TaRh8 (space group I4/mmm), (110) surface, 11.4 Å film by r2SCAN meta-GGA -> mean nearest-neighbour distance 2.669 Å, slab thickness between the outermost nuclei 9.464 Å, closest atom–atom distance 2.653 Å
PtSbTe (space group P213), (001) surface, 6.5 Å film by rMS-RPBEl -> work function 4.50 eV
(100) RbCaSb surface (space group P4/nmm, No. 129), 16.0 Å thick film by LAK -> conduction band minimum below the vacuum level 2.22 eV
perovskite KTO by mBJ -> calculated largest energy gap near the Fermi level 3.482 eV, calculated E_gap (HOMO-LUMO) 3.482 eV [lab value: band gap = 3.5 eV (perovskite, approximate)]
CeO (space group Fm-3m) by r2SCAN meta-GGA -> density of states within about 0.2 eV of the Fermi energy 0.968 states/eV per atom, mean magnitude of the group velocity on the Fermi surface 2.093 10⁵ m/s
HfNiP (space group P63/mmc, No. 194) by HSE06 hybrid DFT -> density of states within about 0.2 eV of the Fermi energy 0.368 states/eV per atom
BaSrLa2CoTe2O12 (space group R3, No. 146) by r2SCAN meta-GGA -> VRH shear modulus G 53.39 GPa, VRH-averaged elastic modulus E 138.2 GPa, maximum spin magnetic moment on a single atom 2.633 Bohr magnetons, mixing energy relative to Ba2La2CoTe2O12 and Sr2La2CoTe2O12 in the R-3 structure 3.042 meV atom⁻¹, ν (Hill average) 0.294, speed of sound (longitudinal, polycrystalline) 5.279 km s⁻¹
BaGd2PdO5 (space group P4/mbm, No. 127) by HSE06 hybrid DFT (remark: doubtful: it includes the strain energy of another functional's geometry) -> ΔHf -2.74 eV atom⁻¹
Pt7Cu (space group Fm-3m, No. 225), point defect Sn_Cu, 1 in every 4 substituted by PET-OMat-S (machine-learned potential) -> ΔE_sub -0.82 eV
Ti3PtSi4 (space group Pm, No. 6), point defect Mo_Ti (site 3 of 3), 1 in every 12 substituted by DFT (PBEsol) -> density of states within about 0.4 eV of the Fermi energy 0.607 states/eV per atom
(110) Nb2W2Mo surface (space group Fmm2, No. 42), 7.8 Å thick film by HISS -> work function 3.99 eV
perovskite cesium calcium hydride (space group Pm-3m, No. 221), neutral point defect Li_i, 40-atom supercell by r2SCAN meta-GGA -> largest host-atom relaxation distance 0.383 Å